DFT results

Within rev-vdW-DF2, a 2D slab of rhombohedral chromic chloride (2-layer slab) is found to have a largest spin moment on one atom of 2.843 μB.
A (11-20) film of NaCrSe2 (about 8 Å thick (on the ordered crystal's own axes), with Cu for the outermost Na) was studied in HSE06 hybrid DFT, where its largest spin moment on one atom equals 3.290 μB.
Within rSCAN, V_Mg^0 (site 2 of 2) in Mg3 O5 Zn2 [C2/m] (calculated in a cell of 30 atoms) is found to have a largest spin moment on one atom of 0.185 μB.
Pb_In (next to 1 As and 3 P) in CuPt-ordered In2PAs [R3m] (1 out of 14) was studied in PBE0, where its largest spin moment on one atom equals 0.059 μB.
Within HSE06 hybrid DFT, a sheet of MnP2SnSe6 is found to have a largest spin moment on one atom of 4.362 μB.
Within DFT-LDA, Zr_i^0 in Cl1 P1 Zr1 [P3m1] (27-atom supercell at +0.8% (0001) epitaxial strain) is found to have a largest spin moment on one atom of 0.000 μB.
B_P^0 in B6 N5 P1 [R3] (calculated in a cell of 48 atoms) was studied in r2SCAN meta-GGA (remark: doubtful), where its largest spin moment on one atom equals 0.512 μB.
N_O (site 1 of 3) in Ge1 O8 Si3 [C2/m] (1 out of 24) was studied in DFT (PBEsol) (remark: doubtful), where its largest spin moment on one atom equals 0.520 μB.
Within r2SCAN meta-GGA, an O3-type sodium thiochromite(11-20) slab (film thickness 3.5 Å) is found to have a largest spin moment on one atom of 3.071 μB.
Within HSE06 hybrid DFT, a sheet of SbVTe4 is found to have a largest spin moment on one atom of 1.787 μB.
Within r2SCAN meta-GGA, Cu1 F4 In1 [Cmmm] is found to have a largest spin moment on one atom of 0.162 μB.
rubidium nickel trichloride [P63/mmc] was studied in DFT (PBE), where its largest spin moment on one atom equals 1.457 μB. In the lab, it shows an ordered moment of 1.6 μB (for Ni, extrapolated to 0 K).